Computed values

rhombohedral Au1 S3 Se4 Y8 (R-3m, rhombohedral) was studied in r2SCAN, where its C11 equals 135 GPa, its C12 equals 47.9 GPa, its C13 equals 60.8 GPa, its C33 equals 119 GPa, its C44 equals 61.3 GPa and its C14 equals -25.7 GPa.